Simulation summary

Calculations on orthorhombic RhCe [Cmcm] with PBE yield a theoretical density of 9.19 g cm⁻³, an E<sub>compound</sub> − E<sub>competing</sub> phases of -90 meV per atom, a cohesive energy per atom of 5.80 eV per atom and a density of states at the Fermi level of 1.85 per eV per atom.
With r2SCAN, we obtain for orthorhombic GaNi<sub>4</sub>Mn [Cmcm] a theoretical density of 8.75 g cm⁻³, a cohesive energy per atom of 4.39 eV per atom and a density of states at the Fermi level of 0.446 per eV per atom.
Calculations on TbScO3 [R-3] with r2SCAN yield a theoretical density of 6.37 g cm⁻³ and an E<sub>compound</sub> − E<sub>competing</sub> phases of 64 meV per atom.
With r2SCAN, we obtain for Cs2Zn3SiP4 [C222] a theoretical density of 4.27 g cm⁻³, an E<sub>compound</sub> − E<sub>competing</sub> phases of -4 meV per atom and a cohesive energy per atom of 2.89 eV per atom.
Calculations on orthorhombic Mn<sub>2</sub>CoK<sub>2</sub>S<sub>4</sub> [Ibam] with r²SCAN+rVV10 yield a theoretical density of 3.15 g cm⁻³, an E<sub>compound</sub> − E<sub>competing</sub> phases of -4 meV per atom and a cohesive energy per atom of 4.04 eV per atom.
Calculations on cubic SnZrF<sub>6</sub> [Fm-3m] with PBE yield a theoretical density of 3.04 g cm⁻³, an E<sub>compound</sub> − E<sub>competing</sub> phases of -30 meV per atom and a cohesive energy per atom of 5.23 eV per atom. When SnZrF6 (phase not stated) is measured, the density is 4.21 g/cm³ (298 K).
Calculations on Sm$_2$Mg$_5$Ni$_2$Cd [C2/m] with r2SCAN yield a theoretical density of 5.09 g cm⁻³, an E<sub>compound</sub> − E<sub>competing</sub> phases of 26 meV per atom and a density of states at the Fermi level of 0.52 per eV per atom.
With r²SCAN+U, we obtain for Ag2MnF4 [I4/mmm] a theoretical density of 5.59 g cm⁻³ and an E<sub>compound</sub> − E<sub>competing</sub> phases of 106 meV per atom.
With r2SCAN, we obtain for Na3RhF6 [Fddd] a theoretical density of 3.56 g cm⁻³ and a cohesive energy per atom of 3.88 eV per atom.
Calculations on tetragonal W<sub>2</sub>SrO<sub>7</sub> [I4/mmm] with r2SCAN yield a theoretical density of 7.48 g cm⁻³, an E<sub>compound</sub> − E<sub>competing</sub> phases of 151 meV per atom and a cohesive energy per atom of 6.27 eV per atom.
With r2SCAN, we obtain for orthorhombic YBO<sub>3</sub> [Pnma] a theoretical density of 4.09 g cm⁻³, an E<sub>compound</sub> − E<sub>competing</sub> phases of 44 meV per atom and a cohesive energy per atom of 7.10 eV per atom.
Calculations on monoclinic Nb<sub>2</sub>Ba<sub>3</sub>O<sub>8</sub> [C2/m] with r2SCAN yield a theoretical density of 5.73 g cm⁻³ and a cohesive energy per atom of 6.28 eV per atom.
Calculations on Hf3Cu4Ge2 [P-62m] with r2SCAN yield a theoretical density of 11.21 g cm⁻³, a cohesive energy per atom of 5.18 eV per atom and a density of states at the Fermi level of 0.322 per eV per atom.
Calculations on BPN2F2 [Pc] with optB86b-vdW yield a theoretical density of 2.78 g cm⁻³.
Calculations on monoclinic ordered K<sub>0.5</sub>Na<sub>0.5</sub>Si<sub>4</sub> [P2/m] with r²SCAN+rVV10 yield a theoretical density of 1.99 g cm⁻³ and a cohesive energy per atom of 4.03 eV per atom.
Calculations on trigonal ordered Rb<sub>0.5</sub>Li<sub>0.5</sub>SbO<sub>3</sub> [P-31m] with r2SCAN yield a theoretical density of 4.47 g cm⁻³, an E<sub>compound</sub> − E<sub>competing</sub> phases of -13 meV per atom and a cohesive energy per atom of 4.26 eV per atom.
Calculations on Pt5Cu4Sb [C2/m] with r2SCAN yield a theoretical density of 15.63 g cm⁻³, an E<sub>compound</sub> − E<sub>competing</sub> phases of 9 meV per atom, a cohesive energy per atom of 4.87 eV per atom and a density of states at the Fermi level of 0.33 per eV per atom.
With r2SCAN, we obtain for rhombohedral Nb<sub>3</sub>ZrO<sub>6</sub> [R-3] a theoretical density of 5.50 g cm⁻³ and a cohesive energy per atom of 7.08 eV per atom.
With r2SCAN, we obtain for hexagonal PtNi<sub>2</sub>Co<sub>3</sub> [P-62m] a theoretical density of 11.77 g cm⁻³, a cohesive energy per atom of 4.90 eV per atom and a density of states at the Fermi level of 0.89 per eV per atom.
Calculations on hexagonal Ir<sub>2</sub>WB<sub>3</sub> [P-6m2] (ISPIN = 1) with r2SCAN yield a theoretical density of 15.31 g cm⁻³, a cohesive energy per atom of 6.94 eV per atom and a density of states at the Fermi level of 0.55 per eV per atom.
With r2SCAN, we obtain for kesterite SnZnAg<sub>2</sub>S<sub>4</sub> a theoretical density of 4.77 g cm⁻³, an E<sub>compound</sub> − E<sub>competing</sub> phases of -12 meV per atom and a cohesive energy per atom of 3.28 eV per atom. Measurements on it find a density of 4.822 g/cm³ (pirquitasite, X-ray density, natural mineral).
With r2SCAN, we obtain for tetragonal ZnAg<sub>2</sub>Gd<sub>2</sub> [P4/mbm] a theoretical density of 8.47 g cm⁻³, an E<sub>compound</sub> − E<sub>competing</sub> phases of 100 meV per atom, a cohesive energy per atom of 3.25 eV per atom and a density of states at the Fermi level of 0.80 per eV per atom.
Calculations on Pb3CuO3Br2 [C2/m] with r2SCAN yield a theoretical density of 6.98 g cm⁻³, an E<sub>compound</sub> − E<sub>competing</sub> phases of 64 meV per atom and a cohesive energy per atom of 3.69 eV per atom.
Calculations on hexagonal Mn<sub>2</sub>K<sub>9</sub>N<sub>6</sub> [P-62m] with r2SCAN yield a theoretical density of 2.04 g cm⁻³ and a cohesive energy per atom of 2.67 eV per atom.